CuCr2Se4 in I41/amd, substitutional Ag impurity at the Cu site, 1 in every 4 substituted
functional: AM05
remark: doubtful: it includes the strain energy of another functional's geometry
substitution energy: 0.45 eV

InGa3P4 in R3m, substitutional S impurity at the P site (site 2 of 4), 1 in every 16 substituted
functional: PET-OMat-S (machine-learned potential)
substitution energy: -0.08 eV

Ge (germanium), Sb on a lattice site, 1 in every 32 substituted
functional: SevenNet-l3i5 (machine-learned potential)
substitution energy: 0.30 eV

HfZrAs3Se in Cmm2, substitutional Si impurity at the As site (5-fold site), +3% biaxial strain in the (110) plane (indexed on the ordered cell), 1 in 12
functional: GGA-PBE
remark: doubtful: it includes the strain energy of another functional's geometry
substitution energy: 1.40 eV

BaFe2PAs in I4mm, Cs substituting for Ba, 1 in 5
functional: BLYP
remark: doubtful: it includes the strain energy of another functional's geometry
substitution energy: 1.58 eV

pyrite copper disulfide, substitutional Mn impurity at the Cu site, 1 in every 8 substituted
functional: GGA-PBE
substitution energy: -1.10 eV

WMo3S8 in Pmm2, Se substituting for S (site 3 of 4), 1 in 16
functional: PET-OMAD-S+D3(BJ) (machine-learned potential)
substitution energy: 0.65 eV

MgCdPI in P3m1, substitutional As impurity at the P site, -1% biaxial strain in the (0001) plane (indexed on the ordered cell), 1 in 9
functional: r²SCAN
substitution energy: 0.02 eV